DFT results

r²SCAN gives Au10Cu2Ca in Fmmm a per-atom electron population of the occupied Cu(3d) states of 9.8, a normalized first moment of the occupied Cu 3d projected density of states about EF of -2.57 eV, a per-atom electron population of the occupied Au(5d) states of 9.8 and a normalized first moment of the occupied Au 5d projected density of states about EF of -4.35 eV.

r²SCAN predicts that Zn3As2 in P42/nmc has a mean Zn Bader volume of 15.6 Å^3 and a mean As Bader volume of 27.3 Å^3.

r²SCAN gives Ga2Hf2Sc in P4/mbm a plasma energy of 2.89 eV, an rms band velocity at the Fermi level of 3.04 ×10⁵ m/s, a resistivity–mean free path product (ρλ) of 19.2 ×10⁻¹⁶ Ω m², a minimum unscreened plasma frequency of 2.82 eV, a maximum plasma frequency of 3.03 eV and a product of resistivity and electron mean free path along the most favourable axis of 16.5 ×10⁻¹⁶ Ω m².

r²SCAN gives GaFe5Sc2B2 in P4/mbm a calculated density of 6.44 g/cc.

r²SCAN gives Y6AgGa5 in Cmmm a mean Y Bader volume of 17.2 Å^3, a mean Ag Bader volume of 27.5 Å^3 and a mean Ga Bader volume of 28.9 Å^3.

r²SCAN gives Mn2Pd6Cu in Fmmm a largest local spin moment inside an integration sphere of 4.05 μB.

r²SCAN predicts that TiCuF6 in C2/c has an electron m* (∥ b) of 9.9 m_0 and an effective electron mass at 12° to the a* axis of 28 m_0.

r2SCAN+rVV10 shifted to the HSE06 gap gives La2Se3 in R-3c a refractive index extrapolated to infinite wavelength of 2.44, an electronic contribution to the dielectric constant of 5.97, a refractive index at 589 nm of 2.63, a Δn(λ → ∞) of 0.047, a 589 nm birefringence of 0.054 and a V-number of 9.7.